Computed values

According to r2SCAN+rVV10//rev-vdW-DF2, the reaction Ru(cymene)(tmm)* → Ru(cyclo[C(C(CH3)2)CHCHC(CH3)CHCH])(tmm)* + H* on Ru(0001) precovered with 10.1 H per nm² (1.59 nm² cell, cymene: p-cymene, tmm: trimethylenemethane) (remark: the same calculation in rev-vdW-DF2 missed its lab check on clean surfaces' barriers; the search may have missed a lower arrangement of the layer; any barrier to entering the layer is left out) has an E_TS − E(gas-phase reactant) of -1.64 eV.